Relaxed structures from a DFT study of the Al vacancy at the perfect basal screw dislocation in AlN (P63mc)

They can include metastable forms and reference structures, such as a clean host or a free molecule. Learned potentials proposed many of the starting structures, and made any amorphous part.

The defect in the dipole's cell (Al287N288, charge +3), relaxed in r2SCAN:
575
Lattice="16.2484 -14.9327 1.5532 16.1962 14.9327 -1.5536 0 0 12.4276" pbc="T T T"
Al 10.139 7.766 -0.677
Al 22.704 5.369 -0.558
N 22.727 7.237 -0.621
N 11.927 7.208 -0.463
Al 20.931 7.805 -0.465
Al 12.03 10.157 -0.463
N 20.94 4.71 -0.383
Al 11.946 5.289 -0.408
N 17.348 7.176 -0.366
Al 15.557 7.757 -0.367
N 15.551 9.658 -0.36
N 20.941 9.693 -0.439
Al 20.899 2.815 -0.276
N 15.558 4.685 -0.295
Al 17.349 5.279 -0.304
Al 17.348 10.253 -0.346
N 17.322 12.152 -0.259
N 11.928 2.216 -0.183
N 17.342 2.197 -0.154
Al 15.545 2.788 -0.157
Al 15.535 12.728 -0.23
Al 17.353 0.297 0.034
Al 22.749 0.335 0.017
N 15.567 -0.288 0.087
N 20.98 -0.292 0.052
Al 11.959 0.308 0.146
Al 15.557 -2.188 0.238
N 3.762 2.205 0.196
Al 20.952 -2.197 0.268
Al 29.073 2.846 0.28
N 11.963 -2.781 0.358
N 22.753 -2.776 0.424
N 10.203 -0.284 0.351
Al 22.719 -4.69 0.504
Al 10.18 -2.169 0.514
Al 7.441 2.802 0.504
N 7.439 4.71 0.555
N 10.161 -5.243 0.66
Al 25.448 5.358 0.742
N 26.39 -5.162 0.816
Al 26.365 -2.944 0.812
N 25.356 2.27 0.844
Al 9.219 5.298 0.923
N 9.212 7.25 0.882
Al 23.641 7.819 0.916
Al 6.54 -4.641 0.956
N 6.526 -2.745 0.981
Al 23.58 3.001 0.977
N 23.634 4.819 0.997
N 20.045 7.188 1.106
Al 12.87 7.728 1.105
N 12.882 9.625 1.104
Al 20.037 10.274 1.131
N 28.17 -2.842 1.213
Al 4.738 -2.181 1.195
N 9.177 2.215 1.217
N 12.854 4.712 1.174
Al 14.659 5.269 1.242
Al 20.041 5.295 1.178
N 14.655 7.166 1.185
Al 18.247 7.769 1.18
N 18.247 9.665 1.196
Al 14.678 10.234 1.201
Al 6.483 0.342 1.319
N 20.048 2.191 1.328
N 18.258 4.688 1.256
N 14.627 12.138 1.307
Al 18.24 12.742 1.299
N 4.721 -0.285 1.399
N 14.633 2.206 1.409
Al 12.844 2.806 1.354
Al 18.241 2.79 1.377
N 31.749 -0.301 1.526
Al 1.117 0.301 1.512
N 18.266 -0.295 1.607
Al 14.652 0.302 1.621
Al 20.047 0.294 1.569
Al 28.505 0.43 1.59
Al 18.23 -12.136 1.734
N 12.875 -0.285 1.714
N 23.681 -0.299 1.724
N 14.631 -12.749 1.754
N 14.658 -2.78 1.812
N 20.046 -2.79 1.827
Al 18.248 -2.197 1.772
Al 4.672 2.807 1.786
N 18.235 -10.24 1.866
Al 14.661 -9.637 1.915
Al 20.03 -9.646 1.922
N 14.647 -7.751 1.945
Al 18.234 -7.166 1.922
N 18.241 -5.271 1.89
Al 14.652 -4.673 1.917
Al 20.031 -4.691 1.924
Al 12.867 -2.182 1.88
Al 9.223 0.292 1.896
N 6.436 2.202 1.931
N 28.156 2.219 1.868
N 12.858 -10.224 2.025
N 20.031 -7.75 1.982
Al 12.858 -7.145 2.036
N 12.86 -5.261 2.023
Al 23.676 -2.209 1.977
N 23.605 -5.315 2.096
N 9.239 -2.751 2.115
Al 6.485 5.254 2.099
N 9.241 -7.703 2.249
Al 23.613 -7.214 2.165
Al 9.251 -4.647 2.229
Al 24.694 1.183 2.227
Al 26.447 2.966 2.212
N 26.384 4.796 2.273
Al 25.368 -4.857 2.378
N 25.405 -2.933 2.37
N 7.455 -5.224 2.49
Al 7.459 -2.163 2.523
N 10.154 4.718 2.52
N 22.732 7.225 2.498
Al 10.14 7.764 2.469
Al 22.725 5.352 2.587
Al 20.937 7.803 2.644
N 3.829 -2.767 2.747
N 7.503 -0.266 2.73
N 22.831 2.119 2.686
N 20.969 4.676 2.726
Al 11.946 5.287 2.703
N 11.931 7.204 2.651
N 17.351 7.172 2.738
Al 15.56 7.75 2.741
N 15.564 9.647 2.747
N 20.944 9.691 2.667
Al 12.023 10.155 2.667
Al 29.091 -2.229 2.822
N 26.211 -0.063 2.805
Al 10.15 2.817 2.754
Al 20.955 2.777 2.838
N 15.556 4.686 2.809
Al 17.348 5.277 2.799
Al 17.359 10.245 2.763
N 17.349 12.139 2.843
N 11.927 2.213 2.92
N 17.334 2.194 2.943
Al 15.54 2.788 2.945
Al 15.57 12.715 2.884
N 2.032 -0.294 3.025
Al 3.814 0.316 2.999
Al 17.337 0.296 3.134
Al 30.91 0.277 3.149
N 15.556 -0.29 3.189
N 20.919 -0.325 3.185
N 29.046 -0.32 3.167
N 17.325 -12.738 3.27
Al 15.546 -12.144 3.323
N 17.347 -2.785 3.336
Al 15.553 -2.189 3.345
Al 22.682 0.154 3.293
Al 11.958 0.305 3.251
N 3.767 2.205 3.303
Al 17.339 -9.65 3.428
Al 17.339 -4.682 3.435
Al 20.925 -2.234 3.388
N 15.541 -10.253 3.456
N 20.937 -10.23 3.474
N 17.335 -7.757 3.473
Al 15.544 -7.16 3.496
Al 20.932 -7.178 3.549
N 15.547 -5.268 3.474
N 20.939 -5.273 3.501
N 11.963 -2.783 3.465
N 22.748 -2.764 3.542
N 10.202 -0.288 3.456
Al 29.073 2.784 3.475
Al 11.986 -9.594 3.614
N 11.958 -7.723 3.612
Al 11.959 -4.671 3.586
Al 22.717 -4.685 3.635
Al 10.18 -2.172 3.621
N 26.269 -0.811 3.629
Al 7.438 2.794 3.61
N 22.728 -7.781 3.706
N 25.41 2.26 3.687
N 7.434 4.696 3.663
Al 10.157 -7.132 3.789
N 10.161 -5.243 3.774
Al 25.436 5.315 3.867
N 26.395 -5.185 3.968
Al 26.372 -2.866 3.987
Al 9.216 5.278 4.031
N 9.207 7.198 3.991
Al 23.643 7.815 4.03
Al 6.54 -4.637 4.066
N 6.527 -2.744 4.091
N 23.639 4.713 4.119
Al 23.631 2.834 4.231
N 20.043 7.182 4.204
Al 12.866 7.732 4.228
N 12.885 9.624 4.222
Al 20.04 10.27 4.241
N 28.197 -2.86 4.329
Al 4.739 -2.182 4.303
N 9.176 2.207 4.321
N 12.856 4.699 4.277
Al 14.657 5.268 4.348
Al 20.035 5.29 4.275
N 14.656 7.165 4.293
Al 18.248 7.765 4.287
N 18.251 9.659 4.307
Al 14.685 10.213 4.314
Al 6.484 0.337 4.428
N 20.027 2.19 4.413
N 18.25 4.688 4.356
N 14.685 12.099 4.408
Al 18.247 12.739 4.411
N 4.723 -0.287 4.506
N 14.633 2.202 4.514
Al 12.844 2.798 4.459
Al 18.226 2.793 4.47
N 31.834 -0.321 4.626
Al 1.162 0.301 4.614
N 18.222 -0.302 4.712
Al 14.649 0.299 4.728
Al 19.98 0.297 4.682
Al 18.236 -12.133 4.841
N 12.873 -0.288 4.819
N 14.64 -12.761 4.875
N 14.655 -2.782 4.919
N 20.028 -2.805 4.942
Al 18.234 -2.203 4.883
N 23.724 -0.302 4.894
Al 28.233 0.261 4.932
Al 4.676 2.808 4.893
N 18.237 -10.239 4.972
Al 14.654 -9.65 5.03
Al 20.031 -9.646 5.029
Al 18.232 -7.17 5.031
N 18.235 -5.276 4.999
Al 14.65 -4.675 5.027
Al 20.024 -4.701 5.04
Al 12.865 -2.184 4.987
Al 9.223 0.287 5.001
N 28.103 2.131 5.004
N 6.436 2.193 5.038
N 12.852 -10.267 5.143
N 14.641 -7.761 5.054
N 20.03 -7.753 5.091
N 12.859 -5.263 5.139
Al 23.672 -2.201 5.127
Al 12.857 -7.148 5.159
N 23.638 -5.309 5.205
N 9.239 -2.752 5.225
Al 6.49 5.258 5.206
Al 23.633 -7.208 5.278
Al 9.251 -4.647 5.339
Al 26.322 2.755 5.285
N 9.233 -7.733 5.365
N 26.347 4.652 5.373
N 25.411 -2.892 5.525
N 7.456 -5.227 5.598
Al 25.405 -4.789 5.562
Al 7.459 -2.165 5.634
N 10.157 4.695 5.626
N 22.731 7.203 5.597
Al 10.141 7.731 5.577
Al 22.715 5.319 5.681
Al 20.937 7.789 5.749
N 7.505 -0.269 5.84
N 22.655 2.197 5.802
N 20.93 4.71 5.834
Al 11.949 5.269 5.81
N 11.937 7.167 5.758
N 17.352 7.17 5.846
N 20.946 9.682 5.776
Al 11.96 10.202 5.757
N 3.836 -2.772 5.857
Al 29.169 -2.245 5.945
Al 10.152 2.804 5.86
Al 20.883 2.823 5.945
N 15.553 4.685 5.915
Al 17.345 5.277 5.905
Al 15.56 7.747 5.853
N 15.568 9.639 5.864
Al 17.357 10.246 5.871
N 11.931 2.206 6.028
N 17.331 2.196 6.048
N 17.352 12.14 5.954
Al 15.571 12.724 5.99
N 2.047 -0.295 6.142
Al 3.824 0.317 6.111
Al 15.537 2.788 6.052
N 29.309 -0.373 6.224
Al 17.325 0.297 6.249
Al 22.575 0.313 6.215
Al 31.002 0.299 6.22
N 15.548 -0.293 6.3
N 20.864 -0.321 6.259
N 17.339 -12.737 6.379
Al 15.561 -12.135 6.436
N 17.339 -2.789 6.448
Al 11.96 0.302 6.358
N 3.773 2.207 6.412
Al 17.343 -9.648 6.537
Al 17.335 -4.685 6.545
Al 15.548 -2.191 6.455
Al 20.926 -2.225 6.49
N 15.547 -10.249 6.563
N 20.94 -10.228 6.581
N 17.335 -7.757 6.582
Al 15.542 -7.167 6.605
N 15.545 -5.275 6.582
N 20.94 -5.284 6.609
N 11.961 -2.784 6.575
N 22.724 -2.802 6.65
N 26.728 -0.399 6.578
N 10.203 -0.288 6.564
Al 25.074 0.343 6.615
Al 29.045 2.774 6.571
Al 11.941 -9.656 6.723
N 11.938 -7.766 6.717
Al 20.936 -7.183 6.658
Al 11.955 -4.672 6.697
Al 22.722 -4.696 6.736
Al 10.18 -2.171 6.73
Al 7.437 2.788 6.715
N 22.736 -7.773 6.818
N 7.431 4.684 6.766
Al 10.151 -7.146 6.897
N 10.16 -5.254 6.881
N 25.329 2.198 6.87
Al 26.46 -2.228 7.015
Al 25.429 5.267 6.962
N 26.409 -5.304 7.069
Al 9.215 5.257 7.134
N 9.204 7.155 7.098
Al 23.645 7.795 7.128
Al 6.541 -4.643 7.175
N 6.528 -2.748 7.201
N 23.624 4.711 7.221
Al 23.575 2.832 7.292
N 20.038 7.193 7.317
Al 12.861 7.737 7.316
N 12.87 9.625 7.306
Al 20.039 10.267 7.347
N 28.212 -2.843 7.418
Al 4.74 -2.184 7.414
N 9.179 2.206 7.432
N 12.858 4.689 7.389
Al 20.022 5.304 7.388
N 14.652 7.163 7.402
Al 18.243 7.771 7.395
N 18.249 9.664 7.417
Al 14.661 10.226 7.408
Al 6.486 0.337 7.54
N 20.003 2.197 7.53
N 18.24 4.692 7.467
Al 14.654 5.267 7.456
N 14.656 12.122 7.51
Al 18.242 12.74 7.521
N 4.726 -0.289 7.62
N 14.636 2.2 7.624
Al 12.846 2.794 7.568
Al 18.213 2.797 7.585
N 31.85 -0.312 7.746
Al 28.195 0.228 7.694
Al 1.167 0.304 7.733
N 18.223 -0.301 7.823
N 23.672 -0.276 7.755
Al 14.651 0.299 7.841
Al 19.986 0.302 7.787
N 12.874 -0.288 7.93
N 14.647 -12.74 7.974
Al 18.242 -12.132 7.952
N 14.653 -2.786 8.03
N 20.027 -2.798 8.048
Al 18.234 -2.201 7.989
Al 4.678 2.808 8.003
N 18.24 -10.238 8.08
Al 14.645 -9.659 8.135
Al 20.033 -9.647 8.136
Al 18.234 -7.169 8.138
N 18.237 -5.274 8.105
Al 14.646 -4.681 8.134
Al 20.026 -4.694 8.141
Al 12.865 -2.184 8.096
Al 9.225 0.29 8.109
N 28.083 2.127 8.093
N 12.845 -10.275 8.246
N 14.637 -7.767 8.161
N 20.029 -7.754 8.197
N 12.855 -5.278 8.242
Al 23.694 -2.19 8.174
N 6.438 2.193 8.15
Al 12.847 -7.169 8.26
N 23.684 -5.275 8.303
N 9.24 -2.755 8.332
Al 6.491 5.261 8.302
Al 23.66 -7.187 8.382
Al 9.25 -4.651 8.445
Al 26.306 2.73 8.418
N 9.237 -7.766 8.467
N 26.333 4.635 8.493
Al 25.473 -4.666 8.56
N 25.491 -2.739 8.566
Al 10.137 7.731 8.642
N 7.459 -5.241 8.702
Al 7.46 -2.165 8.742
N 10.156 4.7 8.741
N 22.73 7.208 8.702
Al 22.712 5.325 8.775
Al 11.957 10.193 8.839
N 7.508 -0.269 8.95
N 22.675 2.209 8.907
N 20.929 4.71 8.939
Al 11.949 5.273 8.913
N 11.934 7.173 8.859
Al 20.936 7.795 8.856
N 20.945 9.686 8.885
N 3.832 -2.773 8.967
Al 29.12 -2.233 9.02
Al 10.154 2.808 8.972
Al 20.89 2.817 9.047
N 15.552 4.685 9.025
Al 17.341 5.281 9.015
N 17.346 7.176 8.954
Al 15.555 7.754 8.955
N 15.555 9.651 8.964
Al 17.347 10.252 8.975
N 11.932 2.209 9.139
N 17.328 12.149 9.062
Al 15.54 12.725 9.087
N 29.13 -0.337 9.236
Al 3.82 0.317 9.223
Al 22.682 0.324 9.241
N 17.329 2.196 9.164
Al 15.537 2.788 9.162
N 2.044 -0.296 9.261
N 20.933 -0.303 9.338
Al 30.894 0.286 9.279
N 15.556 -0.292 9.412
Al 17.337 0.297 9.362
N 17.341 -12.732 9.486
Al 15.555 -12.137 9.539
Al 11.961 0.305 9.468
N 3.771 2.207 9.52
Al 17.341 -9.648 9.643
N 17.344 -2.785 9.558
Al 15.551 -2.191 9.563
Al 20.948 -2.207 9.577
Al 29.029 2.779 9.638
N 15.546 -10.248 9.671
N 20.942 -10.228 9.689
N 17.335 -7.756 9.688
Al 15.541 -7.168 9.708
N 15.547 -5.274 9.687
N 20.946 -5.277 9.706
Al 17.338 -4.683 9.651
N 11.961 -2.786 9.681
N 22.749 -2.789 9.723
N 10.204 -0.285 9.672
Al 11.929 -9.667 9.825
N 11.934 -7.773 9.824
Al 20.938 -7.178 9.757
Al 11.954 -4.676 9.8
Al 22.73 -4.692 9.811
Al 10.181 -2.169 9.836
Al 7.44 2.798 9.823
N 22.736 -7.771 9.907
N 7.435 4.701 9.873
Al 10.148 -7.155 9.995
N 10.158 -5.26 9.984
N 26.397 -5.299 10.122
N 25.334 2.246 10.099
Al 25.43 5.281 10.068
Al 26.435 -2.246 10.215
Al 9.218 5.281 10.241
N 9.207 7.206 10.205
Al 23.646 7.806 10.229
Al 6.542 -4.645 10.278
N 6.527 -2.749 10.306
N 23.62 4.741 10.328
Al 23.562 2.873 10.388
N 20.037 7.195 10.425
Al 12.866 7.733 10.41
N 12.87 9.625 10.407
N 28.206 -2.865 10.528
Al 4.739 -2.182 10.52
N 26.615 -0.467 10.479
Al 25.176 0.46 10.476
N 9.178 2.213 10.541
N 12.856 4.703 10.5
Al 20.024 5.304 10.493
N 14.653 7.166 10.509
Al 18.242 7.774 10.5
N 18.243 9.669 10.521
Al 14.662 10.236 10.509
Al 20.034 10.273 10.451
Al 6.485 0.342 10.646
N 20.018 2.196 10.639
N 18.244 4.691 10.574
Al 14.658 5.269 10.565
N 14.623 12.14 10.625
Al 18.23 12.744 10.624
N 4.725 -0.287 10.729
N 14.636 2.204 10.735
Al 12.846 2.801 10.678
Al 18.225 2.793 10.693
N 31.772 -0.306 10.83
Al 1.124 0.3 10.826
Al 28.199 0.284 10.816
N 18.265 -0.295 10.929
N 23.584 -0.299 10.888
Al 14.653 0.301 10.948
Al 20.047 0.298 10.886
N 12.876 -0.286 11.038
N 14.626 -12.746 11.072
Al 18.239 -12.133 11.058
N 14.655 -2.783 11.136
N 20.053 -2.782 11.149
Al 18.251 -2.196 11.092
Al 4.674 2.808 11.11
N 18.24 -10.238 11.187
Al 14.642 -9.654 11.237
Al 20.033 -9.646 11.242
Al 18.237 -7.165 11.242
N 18.246 -5.268 11.21
Al 14.648 -4.678 11.238
Al 20.037 -4.685 11.242
Al 12.866 -2.182 11.202
Al 9.225 0.293 11.217
N 28.106 2.185 11.212
N 12.843 -10.263 11.348
N 14.638 -7.762 11.267
N 20.033 -7.751 11.301
N 12.857 -5.273 11.345
Al 23.656 -2.209 11.277
N 6.438 2.203 11.257
Al 12.849 -7.163 11.359
N 23.622 -5.307 11.405
N 9.24 -2.751 11.436
Al 6.486 5.257 11.412
Al 23.63 -7.207 11.481
Al 9.251 -4.646 11.547
N 9.239 -7.755 11.574
Al 25.394 -4.784 11.578
Al 26.336 2.799 11.597
N 26.343 4.686 11.618
N 25.406 -2.886 11.663
N 7.46 -5.233 11.807
Al 7.46 -2.162 11.845
N 10.153 4.721 11.848
N 22.696 2.225 12.016
N 3.822 -2.766 12.071
Al 29.079 -2.227 12.114
N 7.507 -0.266 12.054
Al 10.151 2.82 12.079
Al 3.803 0.316 12.325
N 2.014 -0.292 12.358
N 29.068 -0.315 12.416
Al 30.9 0.29 12.395
N 17.327 -12.737 12.588
Al 15.546 -12.14 12.629
Al 17.34 -9.648 12.746
N 17.352 -2.782 12.659
N 15.543 -10.25 12.774
N 20.938 -10.229 12.797
N 17.337 -7.755 12.792
Al 15.546 -7.16 12.811
N 15.551 -5.268 12.792
N 20.941 -5.274 12.816
Al 17.343 -4.679 12.754
Al 11.942 -9.636 12.923
N 11.939 -7.75 12.93
Al 20.931 -7.177 12.865
Al 11.958 -4.668 12.903
N 22.728 -7.778 13.018
Al 10.153 -7.13 13.095
